DFT results

lone Ag adatom on an octahedrally coordinated (1T) HfSe2 monolayer / DFT-PBEsol (remark: the same calculation in r2SCAN+rVV10 missed its lab check on barriers) / hopping diffusion barrier in the easiest direction: 0.256 eV
lone Pt adatom on 3% biaxially compressed Rh(111) / DFT-PBEsol (remark: not checked against measurements) / hopping diffusion barrier in the easiest direction: 0.188 eV